First-principles data

r2SCAN gives rhombohedral scandium oxyfluoride (R-3m, #166) an electronic permittivity of 3.69.
r2SCAN predicts that rhombohedral BiAsTeS2 (R3m, #160) has an electronic permittivity of 18.75.